DFT results

crystal & symmetry & functional & result \\
\hline
CaHfF$_{6}$ & Fm$\bar{3}$m, #225 & DFT (r2SCAN) & volume 19.2 Å³/atom \\
Zr$_{6}$FeRh$_{5}$ & Cmmm, #65 & DFT (r2SCAN) & states at the Fermi level 0.78 per eV per atom \\